Computed values

Compound & Space group & System & Method & Result \\
\hline
Cs2PbS4Zn2 & C2/m & (010) surface plane, film 4.0 angstroms in thickness & HSE06 & avg. NN distance rNN 2.540 Å; height difference between the highest and lowest nuclei in the film 2.663 Å; smallest interatomic separation 2.216 Å \\
Nb5In2 & C2/m & (100) surface, 5.0 Å film & r2SCAN & avg. NN distance rNN 2.745 Å; height difference between the highest and lowest nuclei in the film 3.517 Å; smallest interatomic separation 2.542 Å \\
NSZr4 & I41md & (100) surface plane, film 7.9 angstroms in thickness & r2SCAN & avg. NN distance rNN 2.255 Å; height difference between the highest and lowest nuclei in the film 6.847 Å; smallest interatomic separation 2.140 Å \\
Cr2MnO8 & P-3 & 2D sheet, thickness of 2 layers & r2SCAN+rVV10 & avg. NN distance rNN 1.649 Å; thickness between the outermost atoms 13.00 Å; mean layer spacing 6.620 Å \\
FeMnSn4 & I422 & (100) surface plane, film 9.7 angstroms in thickness & PBEsol & avg. NN distance rNN 2.620 Å; height difference between the highest and lowest nuclei in the film 8.780 Å; smallest interatomic separation 2.578 Å \\
BIr4Mg2Sc2 & I4/mmm & (101) surface plane, film 14.0 angstroms in thickness & r2SCAN & avg. NN distance rNN 2.277 Å; height difference between the highest and lowest nuclei in the film 13.16 Å; smallest interatomic separation 2.054 Å \\
IrRu2Si3 & P4/mmm & (110) surface plane, film 8.3 angstroms in thickness & r2SCAN & avg. NN distance rNN 2.454 Å; height difference between the highest and lowest nuclei in the film 6.380 Å; smallest interatomic separation 2.369 Å \\
BaPd2Al5 & Immm & (010) surface, 18.3 Å film & r2SCAN & avg. NN distance rNN 2.602 Å; height difference between the highest and lowest nuclei in the film 16.99 Å; smallest interatomic separation 2.366 Å \\
La2MgY & I-4m2 & (100) surface plane, film 12.3 angstroms in thickness & r2SCAN & avg. NN distance rNN 3.391 Å; height difference between the highest and lowest nuclei in the film 9.839 Å; smallest interatomic separation 3.277 Å \\
anatase hafnium oxide & I41/amd & (110) surface plane, film 7.0 angstroms in thickness & r2SCAN & avg. NN distance rNN 1.978 Å; height difference between the highest and lowest nuclei in the film 5.823 Å; smallest interatomic separation 1.921 Å \\
ordered PbSe0.5Te0.5 & R3m & (11-20) surface plane, film 4.3 angstroms in thickness & HSE06 & avg. NN distance rNN 2.936 Å; height difference between the highest and lowest nuclei in the film 1.941 Å; smallest interatomic separation 2.838 Å \\
CdCePd & P-62m & (10-10) surface plane, film 13.1 angstroms in thickness & PBEsol & avg. NN distance rNN 2.833 Å; height difference between the highest and lowest nuclei in the film 11.47 Å; smallest interatomic separation 2.754 Å \\
Cu2Si2Y & - & (100)-cut slab, thickness ≈ 8 Å, Au substituted for the outermost Cu & PBEsol & avg. NN distance rNN 2.464 Å; thickness between the outermost atoms 6.429 Å; distance from a substituent to the closest unsubstituted atom of the slab 2.386 Å \\
InGa2Sb3 & Cmc21 & (110) surface, 13.0 Å film & HSE06 & avg. NN distance rNN 2.664 Å; height difference between the highest and lowest nuclei in the film 12.45 Å; smallest interatomic separation 2.585 Å \\
BaGa3Pt & I4mm & (100) surface plane, film 6.7 angstroms in thickness & r2SCAN & avg. NN distance rNN 2.716 Å; height difference between the highest and lowest nuclei in the film 4.787 Å; smallest interatomic separation 2.499 Å \\
CuNiSc & I4mm & (110) surface plane, film 4.5 angstroms in thickness & r2SCAN & avg. NN distance rNN 2.357 Å; height difference between the highest and lowest nuclei in the film 2.724 Å; smallest interatomic separation 2.309 Å \\
MnNi3 & R-3m & (0001) surface plane, film 4.0 angstroms in thickness & PBEsol & avg. NN distance rNN 2.416 Å; height difference between the highest and lowest nuclei in the film 2.207 Å; smallest interatomic separation 2.394 Å \\
Bi3OSe3 & P63/m & (0001) surface plane, film 12.1 angstroms in thickness & r2SCAN & avg. NN distance rNN 2.490 Å; height difference between the highest and lowest nuclei in the film 9.166 Å; smallest interatomic separation 2.213 Å \\
AuGaMg2Sr & I4mm & (100) surface plane, film 6.6 angstroms in thickness & r2SCAN & avg. NN distance rNN 2.766 Å; height difference between the highest and lowest nuclei in the film 4.485 Å; smallest interatomic separation 2.540 Å \\
Ni5Pt6Si & Cmmm & (010) surface plane, film 11.5 angstroms in thickness & r2SCAN & avg. NN distance rNN 2.551 Å; height difference between the highest and lowest nuclei in the film 9.962 Å; smallest interatomic separation 2.514 Å \\
AuIn4Sb & R-3m & (11-20) surface plane, film 6.9 angstroms in thickness & r2SCAN & avg. NN distance rNN 2.907 Å; height difference between the highest and lowest nuclei in the film 5.381 Å; smallest interatomic separation 2.792 Å \\
Bi4S2Sb2Te7 & P1 & 2D sheet, layer number N = 1 & rVV10 & avg. NN distance rNN 3.011 Å; thickness between the outermost atoms 7.626 Å; cell parameter a 4.316 Å; lattice constant b 22.52 Å \\
CuLa4Mg & P4/mmm & (110) surface plane, film 10.4 angstroms in thickness & r2SCAN & avg. NN distance rNN 3.182 Å; height difference between the highest and lowest nuclei in the film 8.174 Å; smallest interatomic separation 2.963 Å \\
Ag2BeI4 & I-42m & (101) surface plane, film 16.7 angstroms in thickness & HSE06 & avg. NN distance rNN 2.525 Å; height difference between the highest and lowest nuclei in the film 15.45 Å; smallest interatomic separation 2.368 Å \\
ScPtAgIn & F-43m & (110) surface, 7.0 Å film & r2SCAN & avg. NN distance rNN 2.762 Å; height difference between the highest and lowest nuclei in the film 5.246 Å; smallest interatomic separation 2.705 Å \\
zircon-type ytterbium orthovanadate & - & (100) surface plane, film 10.5 angstroms in thickness & PBEsol & avg. NN distance rNN 1.788 Å; height difference between the highest and lowest nuclei in the film 9.499 Å; smallest interatomic separation 1.667 Å \\
Ti2RuNiGe2 & Pmn21 & (100) surface, 7.6 Å film & r2SCAN & avg. NN distance rNN 2.387 Å; height difference between the highest and lowest nuclei in the film 6.714 Å; smallest interatomic separation 2.269 Å \\
AgAl2Cu4Ni & R3m & (11-20) surface plane, film 4.1 angstroms in thickness & r2SCAN & avg. NN distance rNN 2.433 Å; height difference between the highest and lowest nuclei in the film 2.542 Å; smallest interatomic separation 2.333 Å \\
NbS4Se2Sn2 & C2/m & 2D sheet, thickness of 2 layers & r2SCAN+D3(BJ) & avg. NN distance rNN 2.541 Å; thickness between the outermost atoms 9.117 Å; mean layer spacing 5.975 Å \\
CeGe2Ir2 & P4/nmm & (100) surface plane, film 6.3 angstroms in thickness & PBEsol & avg. NN distance rNN 2.553 Å; height difference between the highest and lowest nuclei in the film 4.652 Å; smallest interatomic separation 2.380 Å \\
YSc2N3 & Pmmn & (100) surface, 9.7 Å film & r2SCAN & avg. NN distance rNN 2.120 Å; height difference between the highest and lowest nuclei in the film 8.374 Å; smallest interatomic separation 2.041 Å \\
TaSe4 & P4/mcc & (110) surface, 8.3 Å film & r2SCAN & avg. NN distance rNN 2.467 Å; height difference between the highest and lowest nuclei in the film 8.055 Å; smallest interatomic separation 2.334 Å \\